{"formula": "monoclinic Sc2Zr3Ni2", "sg": "C2/m, no. 12", "xc": "PET-OMat-S (machine-learned potential)", "ΔEf [eV atom⁻¹]": -0.3}